Calculations on the band of the rock of NH2 bonded to two Si (one mode per cell) at the reacting site before the step N-MoF5* + N2H4 → N-MoF4(NHNH2)* + HF (earlier: MoF6 binds at N-H and loses F as HF; one surface proton had also moved) on β-Si₃N₄(0001) surface terminated with 6.0 NH₂ and 6.0 NH per nm² (computational cell 1.5 nm² in area) with rev-vdW-DF2 (remark: such values missed their lab check in r2SCAN+rVV10; less sure, as it couples to atoms that were held) yield a ν̃_harm of 770 cm^-1.

Calculations on Si (Fd-3m) with Ga on 1.85% of the Si sites (9.2×10²⁰ cm⁻³) (periodic array of neutral dopants, at the undoped r2SCAN lattice, no spin-orbit coupling) with TASK on r2SCAN geometries (remark: the same calculation in HSE06 missed its lab check) yield a calculated ΔEg on doping (host-like band edges) of -0.109 eV.

Calculations on aniline adsorbed on bare Ta(110) (1.23 nm² cell, gas at 10 Pa) with transition-state theory on rev-vdW-DF2//r2SCAN+rVV10 (remark: this method missed its lab check on desorption) yield a log10(equilibrium coverage) of the molecularly adsorbed species at 250 °C, as a fraction of sites and with reactions neglected of 0.0.

Calculations on gaseous InMe2(NEtMe) (name: (ethylmethylamido)dimethylindium) with B2GP-PLYP-D3(BJ)//ωB97X-D3(BJ) (remark: not checked against measurements) yield a VIE of 7.41 eV, an ionization energy (adiabatic) of 6.87 eV, an adiabatic electron affinity of 0.28 eV and a first VDE of the corresponding monoanion of 1.04 eV.

With rev-vdW-DF2, we obtain for C adlayer on the Si-terminated t-MoSi₂(112) surface (slab area 1.24 × 10⁻¹⁴ cm² per cell) (remark: not checked against measurements; the surface itself rearranges) an E_form per adsorbate (mean, 2.4 nm⁻², reference states CH₄(g), H₂(g)) of 2.26 eV and an E_form per adsorbate (mean, 4.8 nm⁻², reference states CH₄(g), H₂(g)) of 2.30 eV.

With r2SCAN+rVV10, we obtain for the reaction O-H* + acetone → O-(acetone·H)* on a-SiO₂ slab with 4.1 surface OH per nm² (1.45 nm² of surface per supercell) (remark: one patch of a glass that a learned potential made; the slab has a lower form) a Bader atomic charge of the C atom taking part in the reaction, at the transition state of 0.91 e.

With GGA-PBEsol, we obtain for tetragonal YPt₂Si₂ [I4/mmm] (geometry optimized at the r²SCAN level) a mean Fermi velocity vF of 5.87 ×10⁵ m/s.

Calculations on solid Zn(C9H7N2)2 (C9H7N2 has SMILES c1ccc(-c2ccc[n-]2)nc1) (molecular solid, space group P41212, 4 formula units in the primitive cell) with PBE0-D4//rev-vdW-DF2 (remark: the same calculation in rev-vdW-DF2 missed its lab check on differences between like compounds) yield an E_sub (no ZPE or thermal corrections) of 150.8 kJ/mol, a heat of sublimation at 298 K (approximated as static energy − 2RT) of 145.9 kJ/mol and a dispersion component (D4) of the static energy of sublimation of 136.5 kJ/mol.

With HSE06 on r2SCAN geometries, we obtain for P on Ge's site at the 90° Shockley partial in Ge [Fd-3m] (Burgers vector 1/6⟨112⟩, line along ⟨110⟩, glide plane (111), core structure: glide set, with the double-period reconstruction, one defect per 16.1 Å of line) (remark: the same calculation in r2SCAN missed its lab check in Si; an electronic state is unsure) a defect–dislocation interaction energy, attraction counted as positive, Fermi energy 0.04 eV above the valence band edge of 0.39 eV and a defect–dislocation interaction energy, attraction counted as positive, Fermi energy 0.61 eV above the valence band edge of 0.39 eV.

Calculations on gaseous YI2 (name: yttrium diiodide) with ωB97M-V//ωB97X-D3(BJ) yield an Y 5s character of the excess-electron orbital in the relaxed anion of 62 %, an Y 4d character of the excess-electron orbital in the relaxed anion of 29 %, a contribution from outside the free atoms' occupied shells to the extra electron's orbital in the optimised anion of 8 % and a √⟨r²⟩ of the excess-electron orbital at the anion's equilibrium structure of 2.3 angstrom.

Calculations on a Zn atom (bonded to 4 O; 2.97 Å from the defect) at interstitial H (charge +1; as a hydroxyl; nearest metals Ga at 2.6 Å, In at 2.8 Å, Ga at 2.9 Å, Zn at 3.0 Å and Zn at 3.4 Å) in InGaZnO₄ in a low-density amorphous state at 4.75 g/cm³ with HSE06 on r2SCAN geometries (remark: such values missed their lab check; a learned potential made the glass) yield an electric quadrupole interaction constant C_Q(⁶⁷Zn) of 33.1 MHz.

With RPBE//rev-vdW-DF2, we obtain for NH₃(ads) on Co(0001) (slab area 0.85 × 10⁻¹⁴ cm² per cell) (remark: not checked against measurements; at best metastable in rev-vdW-DF2) a mean adsorption energy (per adsorbate, negative for favorable adsorption) at a surface density of 7.1 nm⁻² of 0.14 eV.

With r²SCAN, we obtain for P-4m2 Si₃Ge doped with 1.5×10²¹ cm⁻³ Bi (12.5% of the Ge sites) (ordered alloy supercell, periodic charge-neutral doping, pristine r2SCAN lattice constants, SOC not included) (remark: the same calculation in HSE06 missed its lab check) a calculated ΔEg on doping (host-like band edges) of -0.319 eV.

With HSE06-D3(BJ)//r2SCAN+rVV10, we obtain for the etch step (*Ge)(*Si)SiF2 + HF(g) → (*Si)SiF3 + *GeH (HF breaking the Si-Ge back bond; once the site has reacted with 1 F2; Ge in place of one of the site's Si neighbours) on Si(100)-(2×1), with one F on each dimer atom (1.18 nm² cell) (remark: r2SCAN+rVV10 missed its lab check on barriers) an intrinsic activation energy (relative to the adsorbed reactant) of 1.47 eV, an ETS − E_separated reactants of 1.21 eV, a reverse barrier of 2.13 eV and an Ea,overall (largest rise from any state to a later one) of 1.47 eV.

Calculations on the first intermediate in the aqueous cleavage of the Hf-O bond of Hf(OH)3-OHf(OH)3 (a cluster model of HfO2) by H2SO4 (3 further explicit waters, etchant at 1 mol/L, its parts already together, a path on which the metal first binds the new group; at this point: with the bond whole and a new group other than water on the metal) with B3LYP-D4/C-PCM yield a Hf–O distance to the leaving group of 2.152 angstrom.

Calculations on the gas-phase ion-pair formation e⁻ + CF3CF2CHF2 → n-C3F7⁺ + H⁻ + e⁻ (parent molecule: 1,1,1,2,2,3,3-heptafluoropropane) with PBE0-D3(BJ)//ωB97X-D3(BJ) (remark: not checked against measurements) yield an Eth (thermochemical, 0 K) of 12.73 eV.